Calculated properties

With hybrid DFT (HSE06), we obtain for a phosphorus substitutional on tellurium in monoclinic Sc₄CuTe in P2₁/m (12.5% P doping) a density of states within about 0.4 eV of the Fermi level of 0.681 states/eV per atom.
With HSEsol, we obtain for a (10-10)-oriented surface of hexagonal Pd₆Sb₂P in P-62m (film 12.0 angstroms in thickness) a calculated band gap of 0.0 eV.
Calculations on tetragonal Sr₃LaIn₄ in P4/mmm with DFT (r2SCAN) yield a density of states within about 0.4 eV of the Fermi level of 0.541 states/eV per atom.
With DFT-PBEsol, we obtain for the (11-20) surface of In5P4As in R-3m (7.7 Å film) (remark: doubtful) a density of states within about 0.2 eV of the Fermi level of 0.377 states/eV per atom.
Calculations on tetragonal In₃S₄ in I4₁/amd with rev-vdW-DF2 yield a density of states within about 0.4 eV of the Fermi level of 0.329 states/eV per atom.
With DFT-PBEsol, we obtain for a neutral vacant palladium site in tetragonal TiNbPdZn in P4mm (supercell size: 32 atoms, reference: pure elements) a formation energy of 2.4 eV.
With DFT (LDA), we obtain for a neutral vacant silicon site in hexagonal SiBi₃O₇ in P6₃ (simulation box of 44 atoms) a density of states within about 0.4 eV of the Fermi level of 0.096 states/eV per atom.
Calculations on a (010)-oriented surface of orthorhombic TiBi₂ in Fddd (film 10.1 angstroms in thickness) with HISS yield a density of states within about 0.2 eV of the Fermi level of 0.480 states/eV per atom.
With MS0, we obtain for a neutral H interstitial in YSb4Te7 in P-3m1 (36-atom cell, from the pure elements) (remark: doubtful: it includes the strain energy of another functional's geometry) a formation energy of 0.1 eV.
Calculations on the (010) surface of Pb2FeBiO6 in C2/m (5.7 Å film) with hybrid DFT (HSE06) (remark: not the ground state) yield an electron affinity of 4.0 eV.
Calculations on a hydrogen substitutional on oxygen (site 2 of 6) in monoclinic ordered Mg₀.₅Zn₀.₅O in Pm (substitution level 1/16) with DFT (LDA) (remark: doubtful: it includes the strain energy of another functional's geometry) yield a substitution energy of 5.8 eV.
Calculations on neutral copper on the cobalt site (site 2 of 2) in orthorhombic Co₂NiCu₅ in Pmm2 (simulation box of 32 atoms) with DFT (LDA) yield a density of states within about 0.4 eV of the Fermi level of 0.806 states/eV per atom, a spin polarisation near the Fermi level of -40.09 %, a net spin moment of the cell of 10.95 μB and a largest spin moment on one atom of 1.515 μB.